Simulation summary

DFT (PBEsol) run on rhombohedral Cu4La4S7O in R3m, rhombohedral (remark: doubtful: the cell and its end members may not have kept one structure) finished: mixing enthalpy with respect to R-3m LaCuO2 and R-3m LaCuS2 = 30.69 meV/atom
MACE-MPA-0 (machine-learned potential) run on LaCuSO in R3m finished: mixing enthalpy with respect to R-3m LaCuO2 and R-3m LaCuS2 = 55.89 meV/atom